First-principles data

When rhombohedral GaSi2As (space group No. 160) is calculated with r2SCAN, the net magnetization is 0.00 μB per atom.